Calculated properties

Q: What does PBE give for the (11-20) face of WC-type niobium(III) nitride (P-6m2) (10.4 Å film)?
A: The surface energy σ is 2.84 J m-2.

Q: What does CHGNet 0.3.0 (machine-learned potential) give for the (110) surface of ThCl4 (I41/amd) (11.9 Å film)?
A: The surface energy σ is 0.15 J m-2.

Q: What does PET-OMat-S (machine-learned potential) give for the (010) surface of In4NPAs2 (Cm) (10.3 Å film)?
A: The surface energy σ is 0.43 J m-2.

Task: estimate the MACE-MPA-0 (machine-learned potential) result for the (0001) face of InGaO₃ (indium gallium oxide) (R-3) (4.7 Å film).
Answer: surface energy σ 1.26 J m-2

Q: What does PBEsol give for the (1 0 0) face of Cu2Sb-type manganese aluminum germanide (3.9 Å film)?
A: The surface energy σ is 1.62 J m-2.

Task: estimate the RPBE result for the (0001) surface of hcp Li (P63/mmc) (7.6 Å film).
Answer: surface energy σ 0.55 J m-2

Q: What does PBEsol give for the (100) surface of YCo2Ge2 (I4/mmm) (3.9 Å film)?
A: The surface energy σ is 1.83 J m-2.

Task: estimate the PBE result for the (1 1 0) face of LiNO₂ (Imm2) (13.9 Å film).
Answer: surface energy σ 0.06 J m-2

Q: What does LDA give for the (1 1 0) face of stishovite (silicon(IV) oxide) (8.9 Å film) (remark: doubtful: it includes the strain energy of another functional's geometry)?
A: The surface energy σ is 1.71 J m-2.
Measurements on SiO2 (phase not stated) find a mean surface energy of 0.307 J/m² (silica).

Task: estimate the PBEsol result for the (1 1 0) face of Ba₂ZnMoO₆ (barium zinc molybdenum oxide) (Fm-3m) (11.6 Å film) (remark: doubtful: it includes the strain energy of another functional's geometry).
Answer: surface energy σ 1.01 J m-2

Q: What does PET-MAD-S 1.6 (machine-learned potential) give for the (0001) face of SnO₂ (tin(IV) oxide) (P3₁21) (6.3 Å film)?
A: The surface energy σ is 0.92 J m-2.

Task: estimate the RPBE result for the (11-20) surface of CdHgSeTe (R3m) (8.9 Å film) (remark: doubtful: it includes the strain energy of another functional's geometry).
Answer: surface energy σ 0.09 J m-2

Task: estimate the PBE result for the (1 0 0) face of Nb₃V intermetallic (Pmma) (9.6 Å film) (remark: doubtful: it includes the strain energy of another functional's geometry).
Answer: surface energy σ 2.29 J m-2

Q: What does PBE give for the (1 0 0) face of ordered Sc₀.₈In₀.₂N (C2/m) (4.6 Å film) (remark: doubtful: it includes the strain energy of another functional's geometry)?
A: The surface energy σ is 3.19 J m-2.

Q: What does PET-MAD-S 1.6 (machine-learned potential) give for the (11-20) face of ordered InP₀.₅Sb₀.₅ (R3m) (8.8 Å film)?
A: The surface energy σ is 0.48 J m-2.

Q: What does MACE-MPA-0 (machine-learned potential) give for the (100) surface of CoCdAs (P4/nmm) (10.0 Å film)?
A: The surface energy σ is 0.58 J m-2.